optB88-vdW predicts that SSe2Sn4Te in P4/mmm, #123 (1/1 superlattice) has a calculated band gap of 0.00 eV.